DFT results

At the HSE06 level, Hf2PbBaS6 in Pmn21 shows a theoretical least direct gap of 2.02 eV and a theoretical band gap with spin-orbit coupling of 1.81 eV. At the HSE06 level, CuCaP in P63/mmc shows a theoretical least direct gap of 1.35 eV. At the HSE06 level, BiYCI2 in P3m1 shows a theoretical least direct gap of 2.20 eV. According to HSE06, glaserite-type K1.5Na0.5MoO4 in P-3m1 has a theoretical least direct gap of 6.26 eV, a density of 3.11 g/cm³ and an energy above competing phases of 4 meV/atom. At the HSE06 level, Hg3ZrTe2Br6 in R-3m shows a theoretical least direct gap of 3.26 eV. According to r2SCAN+rVV10, CsCuBr4 in P21/c has a theoretical least direct gap of 0.73 eV. According to r2SCAN+U, Li2TiO3 in C2/c has a theoretical least direct gap of 3.10 eV. According to r²SCAN, GaNaO2 in I-42d has a theoretical least direct gap of 3.45 eV. At the HSE06 level, RbNa2Ag3P2 in R-3m shows a theoretical least direct gap of 1.22 eV. According to HSE06, Bi2TlKS4 in P2/m has a theoretical least direct gap of 1.06 eV. According to HSE06, Rb2OTe in P321 has a theoretical least direct gap of 3.22 eV. According to HSE06, Al3In2K2F13 in C2/m has a theoretical least direct gap of 3.37 eV.